Within r2SCAN (VASP), Se_Ru at the ISF on the (111) plane in elemental ruthenium (space group Fm-3m) (remark: this method missed its lab check; the reference site may not be converged) is found to have a change in fault energy per 1% of sites, estimated for a dilute random solid solution of 40.2 mJ/m².